Q: What does ωB97M-V//r²SCAN+rVV10 with a CCSD(T) cluster correction give for the reaction Cl(g) + H* → HCl(g) (abstraction by a radical) at a surface Si atom at a step's edge on 4H-SiC(000-1) with bilayer steps and an adsorbed H layer (A = 2.62 nm² per surface cell) (remark: not checked against measurements; a carrier lies partly on the slab's underside; the surface has already gained unpaired spins)?
A: The E_ads before reaction (negative = bound) is -0.79 eV.

Q: What does ωB97M-V//ωB97X-D3(BJ) give for the unimolecular decomposition of the isolated RhH(PF3)4 cation to RhH(PF3)3 + PF3⁺ (remark: not checked against measurements)?
A: The reaction energy for dissociation at 0 K is 4.40 eV.

Q: What does transition-state theory on HSE06-D3(BJ)//r²SCAN+rVV10 give for the reaction O-H* + Ru(EtCp)2 → O-Ru(EtCp)* + EtCpH (Ru(EtCp)2 = bis(ethylcyclopentadienyl)ruthenium) at a full inhibitor layer of (diethylamino)trimethylsilane (bound by SiMe3(NEt2) + H* → SiC3H9* + C4H11N; 2.8 per nm²), less one molecule per cell, on OH-terminated amorphous SiO2 (4.1 OH nm⁻²) (1.45 nm² slab cell, gas phase at 10 Pa) (remark: not checked against measurements; one patch of a glass that a learned potential made; the slab has a lower form; with estimated vibrations)?
A: The Arrhenius activation energy of the reaction from the adsorbed state at 250 °C is 2.66 eV, the log10[k(250 °C)/s⁻¹] for the adsorbed precursor state reacting is -14.6, the decadic logarithm of the reverse reaction rate constant, k in s⁻¹, at 250 °C is 6.1, the Arrhenius-form activation energy for release of the gaseous product from the surface at 250 °C is 0.88 eV, the log10 k_des (k_des in s⁻¹) for the gaseous product at 250 °C is 9.3 and the log10 of the reactive sticking probability at 250 °C is -25.1.

Task: estimate the r²SCAN ΔSCF on r²SCAN+rVV10 geometries result for an O atom (in O4Ru; bonded to Ru, and to Si and Ti of the surface; one of 4 alike) of reacted RuO4 (split into O3Ru (on Si and Ti) and O (on Si and Ti)) on clean C54 TiSi2(001) surface (surface coverage 0.64 nm⁻²) (remark: not checked against measurements; the thin slab distorts; the surface is metastable, as it has a lower form; other products may be lower).
Answer: chemical shift of the oxygen 1s binding energy relative to oxygen bonded to ruthenium in RuO4 vapour, corrected by adding the work function of the adsorbate-free surface -5.09 eV, O 1s initial-state shift vs. Ru-bound O in RuO4(g), adsorbate-free surface work function added -2.56 eV and O 1s core-level shift minus its initial-state part, both relative to O bonded to Ru in gas-phase RuO4 and with the adsorbate-free surface work function added -2.53 eV

Task: estimate the PBE0-D3(BJ)//ωB97X-D3(BJ) result for the gas-phase reaction e + BF(OH2) → H2O⁺ + BF + 2e (remark: not checked against measurements; the neutral has a lower form).
Answer: 0 K thermochemical threshold energy 12.47 eV

Task: estimate the PBE0-D3(BJ)//ωB97X-D3(BJ) result for the gas-phase dissociative ionization e⁻ + WFCl → WF⁺ + Cl + 2 e⁻ (remark: not checked against measurements; a ground state's spin is unsure).
Answer: 0 K thermochemical threshold energy 12.66 eV

Q: What does r2SCAN give for Se_Ru at the unstable stacking fault along the 1/3[-12-10] slip path on (10-10) in Ru (P6_3/mmc)?
A: The Q_Bader(Se), site nearest the fault plane is -0.32 e, the shortest interatomic distance from Se at the site adjacent to the fault plane (closest site) is 2.536 Å, the net atomic charge of Se from Bader analysis, far from the fault is -0.34 e, the distance between Se and its closest neighboring atom, far from the fault is 2.672 Å and the defect relaxation volume away from the fault, in the bulk-like region is 2.7 Å^3.

Q: What does r²SCAN ΔSCF on r²SCAN+rVV10 geometries give for an N atom (bonded to 2 C and In, and to Zn of the surface) of intact adsorbed In(NMe2)3 on clean surface of InGaZnO4 in the amorphous phase (surface coverage 0.86 nm⁻²) (remark: not checked against measurements; one small patch, and a learned potential made the glass)?
A: The core-level N 1s binding-energy shift (relative to N bonded to 2 C and In in gaseous In(NMe2)3) is 1.17 eV, the initial-state part of the N 1s shift (relative to N bonded to 2 C and In in gaseous In(NMe2)3) is 2.35 eV and the final-state (screening) part of the N 1s shift (relative to N bonded to 2 C and In in gaseous In(NMe2)3) is -1.18 eV.

Q: What does HSE06 ΔSCF on r²SCAN+rVV10 geometries give for a Si atom (in C8H11O2Si; bonded to 2 O and C, and to N of the surface) of the adsorbed product of the step N-H* + SiPh(OMe)3 → N-SiPh(OMe)2* + MeOH on β-Si3N4(0001) with 6.0 NH2 and 6.0 NH per nm² (coverage 0.67 per nm²) (remark: its lab check passed, but had no case like this; the product may have lower forms)?
A: The Si 2p3/2 BE (vs. E_vac of the adsorbate-free surface, one-point calibration to experiment) is 105.72 eV and the EB(Si 2p3/2) − EB(substrate Si 2p3/2) is 1.04 eV.

Task: estimate the PBEsol on HSE06 geometries result for an N dangling bond (backed by two Si) with added F (charge 0; at the interface; nearest its centre are F at 0.7 Å, N at 0.7 Å and Si at 2.0 Å) in a stack of Si3N4-on-silicon system with (001) substrate orientation (remark: atoms' shifts narrowly missed their lab check; one small model of the interface).
Answer: defect-induced initial-state N 1s CLS of a single atom at 0.7 Å from the centre of the defect 2.31 eV, defect-induced initial-state Si 2p CLS of a single atom at 2.0 Å from the centre of the defect 0.17 eV, defect-induced initial-state Si 2p CLS of a single atom at 2.2 Å from the centre of the defect 0.31 eV, defect-induced initial-state N 1s CLS of a single atom at 2.5 Å from the centre of the defect -0.31 eV, defect-induced initial-state Si 2p CLS of a single atom at 2.8 Å from the centre of the defect -0.03 eV and defect-induced initial-state N 1s CLS of a single atom at 2.8 Å from the centre of the defect 0.14 eV

Q: What does PBEsol give for Hf0.5Zr0.5O2:Pb (Pca2₁, 6.25% cation-site substitution, 3.12% of O sites vacant for charge balance) (stress-free, single Hf15Zr15Pb2O62 special quasirandom structure, lowest-barrier path found without constraints for polarization reversal in 32 formula units) (remark: not checked against measurements)?
A: The energy barrier for polarization reversal is 30.0 meV per formula unit.

Task: estimate the PBEsol result for the Σ9 (552)/(-1-12)[1-10] asymmetric tilt grain boundary in bcc Nb (remark: not checked against measurements).
Answer: ideal work of separation 4.06 J/m²

Task: estimate the DD-RSH-CAM result for a Ta interstitial defect (Ta_{i}) in AlN (remark: a lower state may be missing; spin-orbit coupling matters here, and is left out; less sure for a partly filled d or f shell; this method missed its lab check).
Answer: triple donor level (3+/2+) above Ev 3.50 eV, triple donor level (3+/2+) below Ec 2.90 eV, double donor level (2+/+) above Ev 4.25 eV, double donor level (2+/+) below Ec 2.15 eV, donor level (+/0) above Ev 4.91 eV and donor level (+/0) below Ec 1.49 eV

Task: estimate the r²SCAN ΔSCF result for the O atom (of those within 4 Å) whose 1s level changes most at an O vacancy (charge 0) in amorphous In-Zn oxide (In:Zn = 5:1) (remark: not checked against measurements; a learned potential made the glass; most sites may ionize in a larger cell; some sites aren't minima in HSE06; some sites include a lasting rearrangement of the glass).
Answer: ΔEB(O 1s) relative to the O average in the defect-free film (mean of 6 sites) -0.11 eV, O 1s chemical shift with respect to the average O 1s binding energy in the defect-free film, lowest of 6 sites -0.92 eV, O 1s BE shift vs. the defect-free film's O mean (highest of 6 sites) 0.51 eV and 1σ of the O 1s CLS (N = 6 sites) 0.49 eV

Q: What does r2SCAN give for monoclinic HfO2 with a (130) twin boundary (remark: not checked against measurements; a lower structure may exist)?
A: The grain boundary formation energy is 1.395 J/m² and the grain-boundary free volume per unit area is 0.29 Å.

Task: estimate the r2SCAN result for substitutional W on the Hf site (W_{Hf}) in HfZrO4 (Pc) (N↑ − N↓ equivalent to 1 μB at q = +1 and 2 μB at q = 0) (remark: such barriers missed their lab check, and real ones can be far lower).
Answer: classical barrier to electron trapping by the defect in charge state +1, from configuration-coordinate curves 0.24 eV and Eb (Marcus), electron capture, q = +1 0.21 eV

Task: estimate the scalar-relativistic r²SCAN result for a single gas-phase pair of neutral F and Ca atoms (lowest electronic state found, positive when Ca carries the partial positive charge).
Answer: net electric dipole at a pair distance of 0.9 Å -1.69 D, net electric dipole at a pair distance of 1 Å -2.42 D, net electric dipole at a pair distance of 1.1 Å -2.28 D, net electric dipole at a pair distance of 1.2 Å -1.68 D, net electric dipole at a pair distance of 1.3 Å -1.00 D and net electric dipole at a pair distance of 1.4 Å -0.34 D

As measured, Si (Fd-3m) has a defect level above the valence band of 0.35 eV (for Au, donor).
Q: What does r2SCAN give for Au on a lattice site (Au_{Si}) in Si (ground-state configuration in each charge state) (remark: the spin is unsure)?
A: The donor level (+/0) above Ev is 0.17 eV, the pressure coefficient of the (+1/0) transition level relative to the valence band maximum is -1 meV/GPa and the linear pressure coefficient of E_CBM − ε(+1/0) is -17 meV/GPa.

Task: estimate the r2SCAN result for an In atom (bonded to 6 O at 2.07 to 2.62 Å) in a-InGaO (In:Ga = 2:1) (defect-free quenched configuration #1) (remark: such values missed their lab check, which had only other elements; a learned potential made the glass).
Answer: QCC C_Q for In-115 266 MHz and asymmetry parameter of the nuclear quadrupole interaction 0.54

Task: estimate the B2GP-PLYP-D3(BJ)//ωB97X-D3(BJ) result for the gas-phase dissociative electron attachment e⁻ + HfCp2F2 → HfCp2F + F⁻ (remark: not checked against measurements).
Answer: 0 K thermochemical threshold energy 2.92 eV

Task: estimate the HSE06-D3(BJ)//r²SCAN+rVV10 result for the reaction [C4H9S]* + Ru(EtCp)2 → EtCp* + [C4H9S]Ru(EtCp) (Ru(EtCp)2 = bis(ethylcyclopentadienyl)ruthenium) at a full inhibitor layer of butanethiol (bound by BuSH + OH* → C4H9S* + H2O; 5.6 per nm²) on Cu2O(100) with 5.6 bridging OH per nm² (a model of copper's native oxide) (1.43 nm² cell) (remark: not checked against measurements; a surface atom is drawn up, over an unknown barrier; an inhibitor lifts off the surface, over an unknown barrier; from a constrained structure, not a true saddle).
Answer: ETS − E(separated reactants) 6.32 eV

Q: What does CCSD(T)//ωB97X-D3(BJ) give for gaseous CNMe (name: methyl isocyanide) (remark: not checked against measurements; the ion is at best metastable; a dipole-bound anion wouldn't show in this basis)?
A: The AEA (anion consists of loosely bound fragments) is -0.16 eV.

Q: What does rev-vdW-DF2 give for MoH2_ads on molybdenum (110) (remark: this method missed its lab check)?
A: The formation energy referenced to solid molybdenum and H2 gas is -0.13 eV.

Q: What does PBEsol give for Pca2_1 Hf0.5Zr0.5O2:Si with 6.25% Si on the cation sublattice and 3.12% uncompensated O vacancies on the O sublattice (cell and ions relaxed to zero stress, single Hf15Zr15Si2O62 SQS cell, single-domain state, 1 along the long axis, 3 along P measured from the fluorite phase) (remark: not checked against measurements; the polar phase is strongly distorted)?
A: The C11 is 300 GPa, the C22 is 360 GPa, the C33 is 366 GPa, the C23 is 125 GPa, the C13 is 99 GPa and the C12 is 122 GPa.

Q: What does harmonic transition-state theory on optB88-vdW//rev-vdW-DF2 give for the reaction CH3CHOH* → CH3COH* + H* on Rh(111) (remark: the same calculation in rev-vdW-DF2 missed its lab check on barriers)?
A: The decadic logarithm of the forward rate coefficient in s⁻¹ at 200 °C is 9.0, the decadic logarithm of the forward rate coefficient in s⁻¹ at 300 °C is 9.7, the decadic logarithm of the forward rate coefficient in s⁻¹ at 400 °C is 10.2 and the log10 of the backward rate constant in site⁻¹ s⁻¹ at 300 °C and unit coverages is 5.2.

Task: estimate the r²SCAN with semicore states result for an O atom (bonded to 3 In and 1 Zn at 2.10 to 2.15 Å) in amorphous mixed oxide of indium, gallium and zinc in the atomic proportions 4:1:1 (defect-free quenched configuration #1) (remark: such values missed their lab check; a learned potential made the glass).
Answer: ¹⁷O C_Q 2.27 MHz

Q: What does r2SCAN give for a defect pair of substitutional P on the Si site and substitutional B on the Si site (P_{Si}–B_{Si}) in 4H-SiC (ground-state configuration in each charge state) (remark: not checked against measurements)?
A: The lowest principal elastic dipole moment at charge 0 (positive sign: defect expands the lattice) is -13.1 eV, the P2 (q = 0), elastic dipole tensor eigenvalue with P1 ≤ P2 ≤ P3 (positive for expansion) is -12.7 eV and the highest principal component of the elastic dipole tensor, P_max (charge state 0, positive for expansion of the host) is -11.9 eV.

Task: estimate the PBE0-D3(BJ)//ωB97X-D3(BJ) result for the complex of MoF5 with SiH3F produced in the gas-phase abstraction reaction between MoF6 and SiH3 (spin doublet) (remark: not checked against measurements).
Answer: enthalpy at 298 K with respect to the infinitely separated reactants -286.2 kJ mol⁻¹

Task: estimate the harmonic transition-state theory on RPBE//rev-vdW-DF2 result for the reaction cyclo[C(CCH3)CCCHCH]* → cyclo[C(CCH2)CCCHCH]* + H* on Ni/Si-terminated NiSi(111).
Answer: decadic logarithm of the forward rate coefficient in s⁻¹ at 200 °C 2.7, decadic logarithm of the forward rate coefficient in s⁻¹ at 300 °C 4.4, decadic logarithm of the forward rate coefficient in s⁻¹ at 400 °C 5.7 and log10 of the backward rate constant in site⁻¹ s⁻¹ at 300 °C and unit coverages 4.0

Q: What does r²SCAN+rVV10 give for Ru_3 on TiN(111) whose next N layer is fully replaced by O (most favorable stacked or standing-up configuration) (remark: an idealized termination)?
A: The d_min(Ru-Ru) in the cluster is 2.29 Å, the nearest-neighbor distance to a surface O atom is 2.12 Å, the net atomic charge summed over the cluster, Bader method is 0.82 e, the Hirshfeld net spin population N↑ − N↓ of the cluster is 6.8 μ_B and the cluster adhesion energy referenced to the unrelaxed gas-phase cluster in its supported shape (positive means bound) is 3.10 eV.

Task: estimate the r2SCAN result for a Zn atom (bonded to 4 O; 3.39 Å from the defect) at an O vacancy holding one H (charge -1; as H on metal; the missing O was bonded to 3 Ga; nearest metals Ga at 1.8 Å, Ga at 1.9 Å, Ga at 2.3 Å, Zn at 3.1 Å and Zn at 3.2 Å) in a-GaZnO (Ga:Zn = 1:1) (remark: such values missed their lab check; a learned potential made the glass; metals trap two of the electrons, and in HSE06 such forms are almost never as stable as charge +1).
Answer: ⁶⁷Zn quadrupole coupling C_Q (eQV_zz/h) 10.4 MHz and asymmetry parameter of the nuclear quadrupole interaction 0.84

Q: What does r²SCAN+rVV10 give for 1L-NbOBr2 in the NbOI2-type phase (in a form with the cell's two metals shifted opposite ways, on the polar form's lattice) (remark: not checked against measurements)?
A: The relative energy (polar phase set to zero) is 7.07 meV per 8-atom cell.